At the rSCAN level, a neutral P-on-Nb antisite defect (P$_{Nb}$) in NbP (I4$_{1}$md, #109) (36-atom cell, Nb-rich growth conditions) (remark: doubtful: it includes the strain energy of another functional's geometry) shows a formation energy E$_{f}$ of 6.7 eV.

According to rSCAN, a neutral Mo-on-W antisite defect (Mo$_{W}$) in ordered W$_{0.5}$Mo$_{0.5}$O$_{3}$ (P4mm, #99) (32-site supercell, all Δμ = 0 relative to the elemental phases) (remark: doubtful: it includes the strain energy of another functional's geometry) has a formation energy E$_{f}$ of 0.7 eV.

According to MACE-MPA-0 (machine-learned potential), a neutral Zn vacancy (V$_{Zn}$) in Ag$_{3}$Zn (Pm-3m, #221) (32-atom cell, Ag-rich growth conditions) has a formation energy E$_{f}$ of 0.7 eV.

At the PET-OMAD-S (machine-learned potential) level, a neutral C vacancy (V$_{C}$) (next to 5 Hf and 1 Ti) in ordered Hf$_{1.5}$Ti$_{0.5}$CN (P4mm, #99) (32-site supercell, all Δμ = 0 relative to the elemental phases) shows a formation energy E$_{f}$ of 1.9 eV.

According to MACE-MPA-0 (machine-learned potential), a neutral Ca vacancy (V$_{Ca}$) (6-fold site) in Ca$_{3}$BAsO$_{3}$ (P6$_{3}$/mmc, #194) (48-site supercell, all Δμ = 0 relative to the elemental phases) has a formation energy E$_{f}$ of 2.1 eV.

According to r²SCAN, a neutral As-on-Sb antisite in Ga3Al3As5Sb (P3m1) (48-atom cell, from the pure elements) has a formation energy E$_{f}$ of -0.7 eV.

At the rev-vdW-DF2 level, neutral interstitial W (W$_{i}$) in ordered NbW$_{0.5}$Mo$_{0.5}$Se$_{4}$ (Pmm2, #25) (24-site supercell, all Δμ = 0 relative to the elemental phases) shows a formation energy E$_{f}$ of 2.0 eV.

According to GGA-PBEsol, a neutral Cu vacancy (V$_{Cu}$) in Ni$_{2}$CuAl$_{3}$ (Cmmm, #65) (24-site supercell, all Δμ = 0 relative to the elemental phases) has a formation energy E$_{f}$ of 0.4 eV.

At the PET-OMat-S (machine-learned potential) level, a neutral Nb vacancy in 2H-LiNbS2 (P63/mmc) (32-atom cell, from the pure elements) shows a formation energy E$_{f}$ of 4.6 eV.

According to PET-OMat-S (machine-learned potential), a neutral S-on-Se antisite defect (S$_{Se}$) in ordered SrSe$_{0.75}$S$_{0.25}$ (Pm-3m, #221) (32-site supercell, all Δμ = 0 relative to the elemental phases) has a formation energy E$_{f}$ of -0.2 eV.

According to PBE+D3(BJ), a neutral S-on-In antisite in InS (C2/m) (under +1% of biaxial strain in the (001) plane, 36-atom cell, In-rich) has a formation energy E$_{f}$ of 3.6 eV.

According to GGA-PBE, a neutral H interstitial (H$_{i}$) in Ti$_{5}$Ge$_{3}$ (P6$_{3}$/mcm, #193) (32-atom cell, Ti-rich growth conditions) has a formation energy E$_{f}$ of -0.5 eV.

At the PET-OMat-S (machine-learned potential) level, a neutral C vacancy (V$_{C}$) (site 1 of 5) in SiC (P3m1, #156) (40-atom cell, Si-rich growth conditions) shows a formation energy E$_{f}$ of 3.0 eV.

At the r²SCAN+rVV10 level, a neutral O vacancy (next to 1 W) in tetragonal WO3 (P4/ncc) (32-atom cell, W-rich) shows a formation energy E$_{f}$ of 0.8 eV.

According to GGA-PBEsol, a neutral Te vacancy (V$_{Te}$) (next to 3 Ge and 3 Te) in GeSb$_{2}$Te$_{4}$ (R-3m, #166) (28-site supercell, all Δμ = 0 relative to the elemental phases) has a formation energy E$_{f}$ of 1.0 eV.

At the LDA level, a neutral Se vacancy (V$_{Se}$) (site 4 of 4) in ordered In$_{0.25}$Ga$_{0.75}$Se (P3m1, #156) (32-site supercell, all Δμ = 0 relative to the elemental phases) shows a formation energy E$_{f}$ of 1.8 eV.

At the rev-vdW-DF2 level, a neutral S vacancy (V$_{S}$) (next to 3 Ta) in TaWS$_{4}$ (P-6m2, #187) (24-site supercell, all Δμ = 0 relative to the elemental phases) shows a formation energy E$_{f}$ of 3.0 eV.

According to r²SCAN+D3(BJ), a neutral In vacancy (V$_{In}$) (site 6 of 6) in In$_{3}$P$_{2}$As (P3m1, #156) (36-site supercell, all Δμ = 0 relative to the elemental phases) (remark: doubtful: it includes the strain energy of another functional's geometry) has a formation energy E$_{f}$ of 4.3 eV.

According to MACE-MPA-0 (machine-learned potential), a neutral Ni vacancy (V$_{Ni}$) in Zr$_{3}$Ni$_{3}$Sb$_{4}$ (I-43d, #220) (40-site supercell, all Δμ = 0 relative to the elemental phases) has a formation energy E$_{f}$ of 1.1 eV.

According to GGA-PBE, a neutral Al-on-Cd antisite defect (Al$_{Cd}$) in spinel CdAl$_{2}$O$_{4}$ (28-site supercell, all Δμ = 0 relative to the elemental phases) (remark: doubtful) has a formation energy E$_{f}$ of -2.2 eV.

According to PET-MAD-S 1.6 (machine-learned potential), a neutral Pb vacancy in PbCdSeTe (R3m) (under -0.5% of biaxial strain in the (0001) plane, 28-atom cell, from the pure elements) has a formation energy E$_{f}$ of 1.6 eV.

At the GGA-PBEsol level, a neutral F interstitial (F$_{i}$) in CuAu-ordered GaAs$_{0.5}$Sb$_{0.5}$ (P-4m2, #115) (32-site supercell, all Δμ = 0 relative to the elemental phases) (remark: doubtful) shows a formation energy E$_{f}$ of -1.9 eV.

At the revPBE level, a neutral Si vacancy (site 5 of 14) in SnSi7 (Pm) (32-atom cell, Sn-rich) (remark: doubtful: it includes the strain energy of another functional's geometry) shows a formation energy E$_{f}$ of 1.8 eV.

At the SevenNet-0 (machine-learned potential) level, neutral interstitial Zr (Zr$_{i}$) in C16 Zr$_{2}$Fe (24-atom cell, Zr-rich growth conditions) shows a formation energy E$_{f}$ of 3.6 eV.

According to LDA, neutral interstitial Cr (Cr$_{i}$) in Rb$_{3}$Cr$_{2}$Cl$_{9}$ (P6$_{3}$/mmc, #194) (28-site supercell, all Δμ = 0 relative to the elemental phases) (remark: doubtful: it includes the strain energy of another functional's geometry) has a formation energy E$_{f}$ of 0.9 eV.

According to r²SCAN, a neutral H interstitial (H$_{i}$) in omega-phase Ti (36-site supercell, all Δμ = 0 relative to the elemental phases) has a formation energy E$_{f}$ of -0.5 eV.

At the PET-MAD-S 1.6 (machine-learned potential) level, a neutral Si-on-Ge antisite defect (Si$_{Ge}$) in ordered HfVGe$_{0.5}$Si$_{0.5}$ (P4mm, #99) (24-site supercell, all Δμ = 0 relative to the elemental phases) shows a formation energy E$_{f}$ of -0.3 eV.

According to MACE-MPA-0 (machine-learned potential), a neutral Hf vacancy (V$_{Hf}$) (site 3 of 3) in ordered Hf$_{0.75}$Zr$_{0.25}$ (Pmm2, #25) (32-atom cell, Hf-rich growth conditions) has a formation energy E$_{f}$ of 2.4 eV.

At the r²SCAN level, neutral interstitial Ti (Ti$_{i}$) in ordered Zr$_{0.5}$Ti$_{0.5}$O$_{2}$ (Pmc2$_{1}$, #26) (24-site supercell, all Δμ = 0 relative to the elemental phases) (remark: doubtful: it includes the strain energy of another functional's geometry) shows a formation energy E$_{f}$ of 0.2 eV.

According to GGA-PBEsol, a neutral N vacancy (V$_{N}$) (next to 2 Al and 4 Sc) in ordered Sc$_{0.75}$Al$_{0.25}$N (Pm-3m, #221) (32-site supercell, all Δμ = 0 relative to the elemental phases) has a formation energy E$_{f}$ of 3.3 eV.

At the LDA level, a neutral F interstitial in LiBiO2 (Pmm2) (under +4.5% of biaxial strain in the (100) plane (on the ordered crystal's own axes), 32-atom cell, from the pure elements) (remark: doubtful: it includes the strain energy of another functional's geometry) shows a formation energy E$_{f}$ of -3.1 eV.

According to GGA-PBEsol, a neutral Pd-on-As antisite in Pd5InAs (P4/mmm) (28-atom cell, from the pure elements) has a formation energy E$_{f}$ of 3.5 eV.